Formula & Method & Shortest film–substrate distance [Å] & Interface dipole (ID) [eV] \\
\hline
Mo (110)/Cu3NbSe4 (100) stack & r2SCAN+rVV10 & 2.54 & -0.355 \\